First-principles data

Task: estimate the HSE06 result for Ir<sub>Zn</sub> in wurtzite ZnO (charge 0, spin 3/2, about C3v symmetry, nucleus: Zn with 4 O at 1.96 to 1.98 Å, 3.26 Å from the atom with the most spin, mean of 6 alike) (remark: the isotropic part lacks core polarization).
Answer: ⁶⁷Zn A-tensor principal value closest to zero -1.09 MHz, principal component of A(⁶⁷Zn) with the second-largest absolute value -1.33 MHz and zinc-67 hyperfine interaction along the principal axis of strongest coupling -1.79 MHz